Simulation summary

| formula | symmetry | system | method | remark | result |
|---|---|---|---|---|---|
| Sr2RuH6 | Fm-3m | (110) facet, 5.3-Å-thick slab | TM | doubtful: it includes the strain energy of another functional's geometry | surface formation energy 0.81 J/m² |
| Pt2NiSi4 | R-3m | (11-20) facet, 3.8-Å-thick slab | DFT (r2SCAN) | - | density of states within about 0.2 eV of the Fermi energy 0.316 states/eV per atom |
| Ti2Fe4AlGa | Pmma | - | PBEsol+DMFT | doubtful: the result may owe much to the strain of another method's geometry | largest persistent d-electron local moment in the paramagnet 0.565 μB; instantaneous d-shell moment (maximum over sites) 1.825 μB |
| Sc2Pd2Pb | P4/mbm | neutral lead vacancy (VPb), cell size N_atoms = 30 | vdW-DF-C09 | - | density of states within about 0.4 eV of the Fermi energy 0.614 states/eV per atom |